DFT results

CdSi (Pnma) (on the lattice of MgSi) was studied in r2SCAN-L, where its electronic density of states near the Fermi level (within about 0.4 eV) equals 0.254 states/eV per atom. Within HSE12s, Sr4Ag3AuP2Sb2 (Imm2, No. 44) is found to have an electronic density of states near the Fermi level (within about 0.4 eV) of 0.036 states/eV per atom and a ΔH_mix relative to Sr2Ag2PSb (P-6m2) and Sr2Au2PSb (P-6m2) of 7.843 meV/atom. Within AM05, rock salt titanium nitride (Fm-3m, No. 225) is found to have an electronic density of states near the Fermi level (within about 0.4 eV) of 0.404 states/eV per atom. LaFeMoC2 (I-4m2, No. 119) was studied in HSE06, where its electronic density of states near the Fermi level (within about 0.4 eV) equals 0.365 states/eV per atom, its highest zone-center phonon frequency of the computed cell equals 591.2 cm⁻¹ and its ΔH_mix relative to LaFe2C2 (I4/mmm) and LaMo2C2 (I4/mmm) equals 58.22 meV/atom. LaZnGe (P-6m2, No. 187) was studied in LDA, where its electronic density of states near the Fermi level (within about 0.4 eV) equals 0.657 states/eV per atom. CaZr2Ir2 (Fmmm, No. 69) was studied in LDA, where its electronic density of states near the Fermi level (within about 0.4 eV) equals 0.660 states/eV per atom. TiMo3Se2Te6 (P3m1, No. 156) was studied in rVV10, where its electronic density of states near the Fermi level (within about 0.4 eV) equals 0.334 states/eV per atom, its Voigt–Reuss–Hill shear modulus equals 22.23 GPa, its modulus of elasticity (Hill average) equals 56.23 GPa, its elastic modulus C11 equals 109.5 GPa, its elastic modulus C12 equals 33.62 GPa and its elastic modulus C13 equals 14.63 GPa. Within PBEsol, HfSc3Ga4Sb4 (I4mm, No. 107) (lattice fixed to that of HfTi3Ga4Sb4) is found to have an electronic density of states near the Fermi level (within about 0.4 eV) of 0.541 states/eV per atom. Within PBEsol, RhSn (P213) is found to have an electronic density of states near the Fermi level (within about 0.4 eV) of 0.376 states/eV per atom. Within PBEsol, Ti8Fe2ZnCd (I4/mmm, No. 139) is found to have an electronic density of states near the Fermi level (within about 0.4 eV) of 0.810 states/eV per atom. Within PBEsol, MoRu2Si (P4/mmm, No. 123) is found to have an electronic density of states near the Fermi level (within about 0.4 eV) of 0.611 states/eV per atom. Within PBEsol, Ti4TaV3C4 (R3m, No. 160) is found to have an electronic density of states near the Fermi level (within about 0.4 eV) of 0.810 states/eV per atom. arsenopyrite-type rhodium diphosphide was studied in PBEsol, where its electronic density of states near the Fermi level (within about 0.4 eV) equals 0.379 states/eV per atom. Sr2Mg2Au2SiGe3 (C2, No. 5) was studied in HSE12+SOC, where its electronic density of states near the Fermi level (within about 0.4 eV) equals 0.191 states/eV per atom and its ΔH_mix relative to SrMgAuSi2 (I-4m2) and SrMgAuGe2 (I-4m2) equals -0.826 meV/atom. BaCa3Ir2Ag2N2 (Fmmm) was studied in LAK, where its electronic density of states near the Fermi level (within about 0.4 eV) equals 0.365 states/eV per atom. ScCoIr2B2 (Cccm) was studied in BLYP, where its electronic density of states near the Fermi level (within about 0.4 eV) equals 0.469 states/eV per atom.